DFT results

dmitryivanovite (calcium monoaluminate), (001) slab, top layer 2 O, then O, from the bulk band edges by HSE06 → IP 8.41 eV
Ba4Bi2O [I4/mmm], (103) surface, ending in half a plane of Ba over Bi, from the bulk band edges by HSE06 → IP 2.05 eV